First-principles data

Crystal; Symmetry; System; Functional; Remark; Distance from the Gd atom to its nearest neighbour, N (charge +2) [Å]; Displacement of the Gd atom from the lattice site (charge +2) [Å]
BN; F-43m; Gd on B's site; r2SCAN meta-GGA; this charge state isn't settled; 1.93; 0.24